[PET-OMat-S (machine-learned potential)] SrCuP (space group P-6m2), (11-20) surface, 14.1 Å thick film: specific surface energy = 0.9 J/m²
[AM05] Au2Cu3 (space group I4/mmm), (1 1 0) surface, 8.6 Å thick film (remark: doubtful: it includes the strain energy of another functional's geometry): specific surface energy = 1.5 J/m² [experimental value: Cu0.6Au0.4 (alloy): mean surface energy = 0.93 J/m² (1123 K)]
[PET-OMat-S (machine-learned potential)] SrIr2Si2 (space group I4/mmm), (1 0 0) surface, 4.1 Å thick film: specific surface energy = 1.5 J/m²
[PBEsol] BaMgAuZn (space group R3m), (11-20) surface, 4.7 Å thick film: specific surface energy = 0.7 J/m²
[SevenNet-0 (machine-learned potential)] L12 MnPt3 (space group Pm-3m), (3 1 1) surface, 5.8 Å thick film: specific surface energy = 2.0 J/m²
[r2SCAN] PtGeSb (space group P21/c), (010) surface, 9.7 Å film: specific surface energy = 1.1 J/m²
[r2SCAN] Au5Ag2 (space group C2/c), (1 1 0) surface, 9.3 Å thick film: specific surface energy = 1.0 J/m²
[HSEsol] BaPt2As2 (space group I4/mmm), (100) surface, 8.9 Å film (remark: doubtful: it includes the strain energy of another functional's geometry): specific surface energy = 0.9 J/m²
[HISS] CdZn2Te3 (space group Imm2), (0 1 0) surface, 6.6 Å thick film (remark: doubtful: it includes the strain energy of another functional's geometry): specific surface energy = 0.3 J/m²
[MACE-MPA-0 (machine-learned potential)] Pu2Rh2In (space group P4/mbm), (100) surface, 11.1 Å film: specific surface energy = 1.2 J/m²
[PBEsol] Mg2Si (magnesium silicide) (space group P4/nmm), (1 0 0) surface, 10.3 Å thick film: specific surface energy = 0.9 J/m²
[MACE-MPA-0 (machine-learned potential)] NiBi2 (space group Pa-3), (0 0 1) surface, 9.7 Å thick film: specific surface energy = 0.3 J/m²
[r2SCAN+rVV10] Rb2PdBr4Cl2 (space group I4/mmm), (1 0 1) surface, 17.6 Å thick film: specific surface energy = 0.2 J/m²
[GAM] GaAl4PAs4 (space group Cm), (010) surface, 4.0 Å film: specific surface energy = 0.5 J/m²
[r2SCAN+D3(BJ)+SOC] Ti6CSb2 (space group Fm-3m), (111) surface, 9.6 Å film (remark: doubtful: it includes the strain energy of another functional's geometry): specific surface energy = 1.8 J/m²
[r2SCAN] GdAlO3 perovskite (space group Pnma), (100) surface, 5.3 Å film: specific surface energy = 1.5 J/m²